{"formula": "HfTa2Si6", "sg": "C222", "xc": "rSCAN", "mean density of states in a window of roughly ±0.2 eV centred on EF [states/eV per atom]": 0.202}
{"formula": "MgAg", "sg": "R-3m", "case": "(0001) in-plane biaxial strain of -4.5%", "xc": "r2SCAN+D4", "mean density of states in a window of roughly ±0.2 eV centred on EF [states/eV per atom]": 0.293, "energy relative to the unstrained structure [meV atom⁻¹]": 39.05, "average in-plane stress (tensile positive) [GPa]": -8.219}
{"formula": "Ni2AlAs", "sg": "Pmc21", "xc": "AM05", "mean density of states in a window of roughly ±0.2 eV centred on EF [states/eV per atom]": 0.356}
{"formula": "CeMo2CSi2", "sg": "P4/mmm", "case": "(110) in-plane biaxial strain of +0.5%", "xc": "DFT-PBE", "remark": "doubtful", "mean density of states in a window of roughly ±0.2 eV centred on EF [states/eV per atom]": 0.818}
{"formula": "VZn2Al", "sg": "P4/mmm", "case": "-2% biaxial strain in the (100) plane", "xc": "DFT-PBEsol", "mean density of states in a window of roughly ±0.2 eV centred on EF [states/eV per atom]": 0.324, "average band velocity magnitude at EF [10⁵ m/s]": 4.500, "energy relative to the unstrained structure [meV atom⁻¹]": 10.60, "average in-plane stress (tensile positive) [GPa]": -5.893}
{"formula": "ZrTiSi2", "sg": "Pmn21", "case": "-4.5% uniaxial strain along [010]", "xc": "DFT-PBEsol", "remark": "doubtful: the average over energy may be far from the value at the Fermi level itself, and can even change the other way", "mean density of states in a window of roughly ±0.2 eV centred on EF [states/eV per atom]": 0.291}
{"formula": "Rb3Ag3Bi2", "sg": "P-6m2", "case": "on the lattice of K3Ag3Bi2", "xc": "DFT (LDA)", "mean density of states in a window of roughly ±0.2 eV centred on EF [states/eV per atom]": 0.144}
{"formula": "CoNi3GeSi3", "sg": "Pm", "case": "-1% biaxial strain in the (001) plane", "xc": "DFT-PBE", "remark": "doubtful: the average over energy may be far from the value at the Fermi level itself, and can even change the other way", "mean density of states in a window of roughly ±0.2 eV centred on EF [states/eV per atom]": 0.285}
{"formula": "Li2NbOsS6", "sg": "R-3", "case": "external pressure of 4 GPa", "xc": "DFT-PBE", "mean density of states in a window of roughly ±0.2 eV centred on EF [states/eV per atom]": 0.678}
{"formula": "TiNbMo2", "sg": "C2/m", "case": "+1.5% shear strain between [001] and [010]", "xc": "DFT-PBEsol", "mean density of states in a window of roughly ±0.2 eV centred on EF [states/eV per atom]": 1.084, "average band velocity magnitude at EF [10⁵ m/s]": 4.666, "energy relative to the unstrained structure [meV atom⁻¹]": 0.872, "shear component of the stress tensor [GPa]": 1.158}
{"formula": "BiTaTe4", "sg": "P-6m2", "xc": "DFT-PBEsol", "mean density of states in a window of roughly ±0.2 eV centred on EF [states/eV per atom]": 0.856}
{"formula": "Ta2Si", "sg": "I4/mcm", "case": "(001) in-plane biaxial strain of +1.5%", "xc": "DFT-PBEsol", "mean density of states in a window of roughly ±0.2 eV centred on EF [states/eV per atom]": 0.564, "energy relative to the unstrained structure [meV atom⁻¹]": 8.817, "average in-plane stress (tensile positive) [GPa]": 6.024}
{"formula": "TaSn", "sg": "P63mc", "xc": "DFT-PBEsol", "mean density of states in a window of roughly ±0.2 eV centred on EF [states/eV per atom]": 0.984}
{"formula": "Li2ZrMoO4", "sg": "P-6m2", "case": "+3% biaxial strain in (0001), no Poisson relaxation", "xc": "DFT-PBE", "mean density of states in a window of roughly ±0.2 eV centred on EF [states/eV per atom]": 0.518}
{"formula": "ReSeTe", "case": "two-dimensional structure", "xc": "DFT-PBE", "mean density of states in a window of roughly ±0.2 eV centred on EF [states/eV per atom]": 0.791}
{"formula": "half-Heusler CdCuSb", "xc": "PBE+D3", "mean density of states in a window of roughly ±0.2 eV centred on EF [states/eV per atom]": 0.311, "average band velocity magnitude at EF [10⁵ m/s]": 8.600}
{"formula": "MoB2", "sg": "P63/mmc", "case": "+4.5% biaxial strain in the (11-20) plane, other dimensions held", "xc": "LAK", "mean density of states in a window of roughly ±0.2 eV centred on EF [states/eV per atom]": 0.182}
{"formula": "Au", "sg": "Fm-3m", "expt.": "shear modulus 28 GPa (fcc, polycrystal), Young's modulus 80 GPa (fcc, 293 K), C11 189 GPa (fcc), C12 161 GPa (single crystal, 298 K)", "xc": "DFT-PBEsol", "mean density of states in a window of roughly ±0.2 eV centred on EF [states/eV per atom]": 0.284, "average band velocity magnitude at EF [10⁵ m/s]": 13.36, "modulus of rigidity (Hill average) [GPa]": 24.07, "Hill-averaged Young's modulus [GPa]": 69.07, "elastic constant C11 [GPa]": 194.7, "elastic constant C12 [GPa]": 168.0}
{"formula": "KFeTi2O6", "sg": "P4/mmm", "xc": "DFT-PBE", "mean density of states in a window of roughly ±0.2 eV centred on EF [states/eV per atom]": 0.176, "spin polarisation near the Fermi level [%]": -92.77, "maximum local spin moment [Bohr magnetons]": 3.836}
{"formula": "VPt2Se4Te2", "sg": "C2/m", "case": "+1.6% axial strain in the [010] direction", "xc": "PBE+D3(BJ)", "mean density of states in a window of roughly ±0.2 eV centred on EF [states/eV per atom]": 0.564, "spin polarisation near the Fermi level [%]": 61.08, "maximum local spin moment [Bohr magnetons]": 1.547, "energy relative to the unstrained structure [meV atom⁻¹]": 1.402, "uniaxial stress σ (positive in tension) [GPa]": 1.288}
{"formula": "ZrSi2C2Sn", "sg": "Imm2", "xc": "DFT-PBEsol", "mean density of states in a window of roughly ±0.2 eV centred on EF [states/eV per atom]": 0.523}
{"formula": "Ru3Pt", "sg": "Imm2", "xc": "DFT-PBE", "mean density of states in a window of roughly ±0.2 eV centred on EF [states/eV per atom]": 1.142, "average band velocity magnitude at EF [10⁵ m/s]": 3.724}
{"formula": "VAsF", "sg": "P3m1", "xc": "PBE+D3(BJ)", "mean density of states in a window of roughly ±0.2 eV centred on EF [states/eV per atom]": 0.614}
{"formula": "FeCo2Ni4Cu", "sg": "Pmm2", "xc": "DFT (r2SCAN)", "mean density of states in a window of roughly ±0.2 eV centred on EF [states/eV per atom]": 0.588, "spin polarisation near the Fermi level [%]": -52.15, "maximum local spin moment [Bohr magnetons]": 3.002}
{"formula": "Ni2AuSb", "sg": "Fm-3m", "xc": "revPBE", "mean density of states in a window of roughly ±0.2 eV centred on EF [states/eV per atom]": 0.642, "average band velocity magnitude at EF [10⁵ m/s]": 4.879}
{"formula": "CoAgSnSb", "sg": "Pmn2_1", "xc": "DFT-PBEsol", "mean density of states in a window of roughly ±0.2 eV centred on EF [states/eV per atom]": 0.653, "spin polarisation near the Fermi level [%]": -18.90, "maximum local spin moment [Bohr magnetons]": 0.590}
{"formula": "Hf", "sg": "P6/mmm", "expt.": "Hf (P63/mmc): shear modulus 56 GPa (293 K); Hf (hcp, P63/mmc): Young's modulus 138 GPa (294 K)", "xc": "DFT-PBEsol", "mean density of states in a window of roughly ±0.2 eV centred on EF [states/eV per atom]": 0.794, "average band velocity magnitude at EF [10⁵ m/s]": 3.521, "modulus of rigidity (Hill average) [GPa]": 64.46, "Hill-averaged Young's modulus [GPa]": 162.5, "elastic constant C11 [GPa]": 208.1, "elastic constant C12 [GPa]": 80.55}
{"formula": "AuAg2Sn3", "sg": "Fmm2", "case": "-2% uniaxial strain along [100]", "xc": "DFT-PBE", "mean density of states in a window of roughly ±0.2 eV centred on EF [states/eV per atom]": 0.344}
{"formula": "ordered Zr0.5Ti0.5N", "sg": "R-3m", "xc": "DFT-PBEsol", "mean density of states in a window of roughly ±0.2 eV centred on EF [states/eV per atom]": 0.384, "average band velocity magnitude at EF [10⁵ m/s]": 6.966}
{"formula": "Ga2Al2N3P", "sg": "Pmm2", "xc": "DFT (LDA)", "mean density of states in a window of roughly ±0.2 eV centred on EF [states/eV per atom]": 0.049, "modulus of rigidity (Hill average) [GPa]": 80.94, "Hill-averaged Young's modulus [GPa]": 208.3}
{"formula": "HfSnSe4", "sg": "R-3m", "case": "at 6 GPa", "xc": "DFT-PBEsol", "mean density of states in a window of roughly ±0.2 eV centred on EF [states/eV per atom]": 0.464}
{"formula": "MnFeCo2", "sg": "P2/m", "case": "(010) in-plane biaxial strain of +1.2%", "xc": "DFT-PBEsol", "remark": "doubtful", "mean density of states in a window of roughly ±0.2 eV centred on EF [states/eV per atom]": 1.214}